Calculations on Ge$_3$C$_2$ [Imm2, #44] (at 16 GPa) with GFN1-xTB (tight binding) yield a theoretical band gap E$_g$ of 0.00 eV. With PBE, we obtain for ZrSi$_2$O$_6$ [C2, #5] (+2% uniaxial strain along [100]) a theoretical band gap E$_g$ of 5.08 eV. Calculations on In$_4$AlBN$_6$ [P3m1, #156] with PBE0@PBE yield a theoretical band gap E$_g$ of 1.73 eV. With GLLB-SC, we obtain for ordered In0.25Ga0.25Al0.5N [#156] (ε_[0001] = +2%, uniaxial) a theoretical band gap E$_g$ of 2.03 eV. Calculations on LuInO$_3$ [C2/m, #12] with AM05 yield a theoretical band gap E$_g$ of 2.53 eV. With PBE+D3(BJ), we obtain for WSeTe [P3m1] a theoretical band gap E$_g$ of 0.57 eV. Calculations on CdZnO$_2$ [Cm, #8] (Cm order with 44% unlike pairs) with revPBE (remark: doubtful: so small a gap may close between the k-points) yield a theoretical band gap E$_g$ of 0.04 eV. With LDA, we obtain for GaAlAsSb [Pmm2, #25] (-2.25% uniaxial strain along [100]) a theoretical band gap E$_g$ of 0.00 eV.